First-principles data

According to mBEEF, a neutral missing Ca atom (v$_{Ca}$) in Ca$_2$PdCu$_4$Ge$_3$ [P$\bar{4}$m2, #115] (30-atom supercell) has a density of states within about 0.4 eV of the Fermi level of 0.407 states/eV per atom.
At the DFT-r2SCAN level, In incorporated on the Sn sublattice (In$_{Sn}$) in PtPd$_9$Sn$_2$ [P4/mmm, #123] (1 out of 4) shows a lattice constant a of 3.992 Å, a lattice constant c of 11.79 Å, a mean distance from the doped site to its 12 nearest neighbours of 2.819 Å and a change in volume per atom of -0.082 %.
According to PBEsol+U, W substituting for U in Ba2UMnO6 [Fm-3m] (1 in 4) has a net spin moment of the cell of 20 μB and a largest spin moment on one atom of 4.110 μB.
According to PET-OMat-S (machine-learned potential), BaLa4 [I4/mmm] (remark: without LO-TO splitting) has a highest zone-center phonon frequency of 92 cm-1.
At the vdW-DF-cx level, Ba3Be3As2PH3 [R3] shows a calculated band gap of 1.47 eV.
According to DFT-r2SCAN, La4SnPbO10 [P2/m] has a bulk modulus of 153 GPa.
At the DFT-r2SCAN level, the (11$\bar{2}$0) facet of La$_2$Zr$_3$Zn$_2$ [R3m, #160] (d$_{slab}$ = 12.7 Å) shows a surface energy of 1.21 J/m2.
At the DFT-HSE06 level, ordered Mg$_{1.5}$Cd$_{0.5}$Cu$_3$Ga [P3m1, #156] (remark: doubtful: it includes the strain energy of another functional's geometry) shows an energy of mixing from Mg2Cu3Ga and Cd2Cu3Ga in the P63/mmc structure of -7.709 meV/atom.
According to DFT-PBEsol, a neutral U vacancy in UBiTe [P4/nmm] (24-atom cell) has a mean outward shift of the defect site's first shell of neighbours of -0.011 Å and a largest shift of a host atom of 0.041 Å.
At the DFT-r2SCAN level, a sheet of GeBi2Se4 [R-3m] (1 layer) shows an ionization energy of 5.85 eV.
At the DFT (LDA) level, the (10-10) surface of YAu4Zn3 [R-3m] (5.1 Å film) (remark: doubtful: it includes the strain energy of another functional's geometry) shows a surface energy of 1.31 J/m2.
According to DFT-PBEsol, Nb6BiSb [Pm-3] has a volume of 18.3 Å³/atom.
At the HISS level, V4O2H7F [P1] (remark: doubtful) shows a hole mass (harmonic mean over directions) of 2.094 m_e.
According to r2SCAN+D3(BJ), AuSe$_6$Br$_2$ [P$\bar{1}$, #2] (remark: doubtful: the average over energy may be far from the value at the Fermi level itself, and can even change the other way) has a density of states within about 0.4 eV of the Fermi level of 0.291 states/eV per atom.
At the EAM (force field) level, Ti$_6$MoCo$_5$ [Immm, #71] shows a bulk modulus of 127 GPa.
At the DFT-HSE06 level, Sn substituting for As in a sheet of MnAsS4 (1 in 6) shows a density of states within about 0.4 eV of the Fermi level of 0.148 states/eV per atom, a spin polarisation near the Fermi level of -0.53 %, a net spin moment of the cell of 14.19 μB and a largest spin moment on one atom of 3.257 μB.
According to DFT-HSE06, La$_8$AuZn$_2$ [P$\bar{1}$, #2] has a density of states within about 0.4 eV of the Fermi level of 0.852 states/eV per atom.
At the DFT-r2SCAN level, a (001) film of KNaZnSe2 (about 8 Å thick (on the ordered crystal's own axes), with Te for the outermost Se) shows a calculated smallest direct gap of 2.445 eV.
According to PET-MAD-S 1.6 (machine-learned potential), Zr$_2$RuZn [P4/mmm, #123] has a shear modulus (Hill average) of 30.13 GPa, a Young's modulus (Hill average) of 83.27 GPa, an elastic constant C11 of 164.6 GPa, an elastic constant C12 of 89.47 GPa, an elastic constant C13 of 103.9 GPa and an elastic constant C33 of 135.6 GPa.
At the DFT-r2SCAN level, PtCu$_3$Zn [C2/m, #12] shows a formation energy of -0.20 eV/atom.
At the DFT-PBEsol level, ordered Ge$_{0.5}$Sn$_{1.5}$SiC [P1, #1] shows a formation energy of 0.43 eV/atom.
According to DFT-HSE06, HfRhPtZn [I$\bar{4}$m2, #119] has a density of states within about 0.4 eV of the Fermi level of 0.232 states/eV per atom.
At the DFT-PBEsol level, the (111) facet of Cs$_2$MnBr$_6$ [Fm$\bar{3}$m, #225] (d$_{slab}$ = 12.2 Å) shows a surface energy of 0.08 J/m2.
At the DFT-r2SCAN level, a neutral Hf vacancy in Hf4N5 [I4/m] (36-atom cell) shows a density of states within about 0.4 eV of the Fermi level of 0.001 states/eV per atom.